| crystal | space group | case | functional | remark | result |
|---|---|---|---|---|---|
| SrTiNiAs2 | I-4m2, No. 119 | - | HSE06 | doubtful: it includes the strain energy of another functional's geometry | enthalpy of formation -1.00 eV/atom |
| In4TeS3 | Pm | - | r2SCAN | - | unit-cell edge length a 4.902 Å; b-axis lattice constant 4.087 Å; unit-cell edge length c 10.91 Å; volumetric mass density 5.191 g/cm3; mean nearest-neighbour distance 2.577 Å |
| Zr4PtCu | I422 | - | LDA | doubtful: it includes the strain energy of another functional's geometry | enthalpy of formation -0.45 eV/atom |
| PtTa2Te5Se | Cm, No. 8 | - | r2SCAN+rVV10 | - | enthalpy of formation -0.44 eV/atom |
| ZnSiO3 | R-3c, No. 167 | - | PBEsol | - | hole conductivity effective mass (directional harmonic mean) 2.028 mₑ |
| Au6In5Bi | R32, No. 155 | ε = +4.5% along [1-100], all other strain components zero | r2SCAN | - | calculated bandgap 0.00 eV |
| Sb7O5F11 | C2, No. 5 | at 5 GPa | HSE06 | - | calculated minimum direct band gap 4.919 eV |
| KSbI4 | C2/m, No. 12 | - | HSE06+D3(BJ) | - | enthalpy of formation -1.06 eV/atom |